{"compound": "Ta2C", "space_group": "#164", "system": "interstitial Cl, alternative low-energy site, Cl kicks out a host C atom and occupies its site, coordinated by 6 Ta and 1 C, 0.22 Å from the nearest ideal C position, with host C displaced off-lattice", "method": "r²SCAN", "ħω_min of the three Cl normal modes (frozen host) [meV]": 45, "Cl vibrational energy ħω (middle of three modes, frozen host lattice) [meV]": 45, "highest vibrational mode energy ħω of Cl (host atoms fixed) [meV]": 46}